First-principles data

Zn2Hg2Cd3S7 in #160; DFT-PBEsol; lowest optical-branch frequency at the BZ center (negative for an imaginary mode) 18.44 cm-1; isotropic average of the lattice thermal conductivity tensor at 300 K 1.855 W/(m K); κL perpendicular to c at 300 K 2.107 W/(m K); phonon thermal conductivity along the c-axis at 300 K 1.350 W/(m K); mean phonon thermal conductivity κph at 300 K, excluding phonon-isotope scattering 1.881 W/(m K)
Zn5Cd2S7 in #160; DFT-r2SCAN; formation energy from the elements -0.9 eV per atom